r2SCAN meta-GGA run on 74.3SnO2–15In2O3–4.8Ga2O3–6ZnO glass (mol%) (remark: a learned potential made the glass) finished: dielectric constant κ (static) = 16.0
r2SCAN meta-GGA run on 29.2In2O3–16.8Ga2O3–27.7WO3–26.3ZnO glass (mol%) (remark: a learned potential made the glass) finished: dielectric constant κ (static) = 16.2
r2SCAN meta-GGA run on Ge22Sb21As18Te39 glass (remark: a learned potential made the glass) finished: dielectric constant κ (static) = 27.8
r2SCAN meta-GGA run on 48GeO2–52TeO2 glass (mol%) (remark: a learned potential made the glass) finished: dielectric constant κ (static) = 12.6
r2SCAN meta-GGA run on 67Ta2O5–17Nb2O5–16La2O3 glass (mol%) (remark: a learned potential made the glass) finished: dielectric constant κ (static) = 20.2
r2SCAN meta-GGA run on 88.9SnO2–11.1In2O3 glass (mol%) (remark: a learned potential made the glass) finished: dielectric constant κ (static) = 14.3
r2SCAN meta-GGA run on 72TiO2–28SiO2 glass (mol%) (remark: a learned potential made the glass) finished: dielectric constant κ (static) = 16.4
r2SCAN meta-GGA run on Si0.55Ca0.18Mg0.18B0.09O0.971N0.416 glass (remark: a learned potential made the glass) finished: dielectric constant κ (static) = 8.12
r2SCAN meta-GGA run on amorphous Si28Sb9Te63 (remark: a learned potential made the glass) finished: dielectric constant κ (static) = 14.4
r2SCAN meta-GGA run on 56ZnO–24SnO2–20WO3 glass (mol%) (remark: a learned potential made the glass) finished: dielectric constant κ (static) = 12.9
r2SCAN meta-GGA run on 19.1La2O3–4.3Al2O3–76.5TeO2 glass (mol%) (remark: a learned potential made the glass) finished: dielectric constant κ (static) = 17.2
r2SCAN meta-GGA run on 80HfO2–20MgO glass (mol%) (remark: a learned potential made the glass) finished: dielectric constant κ (static) = 20.0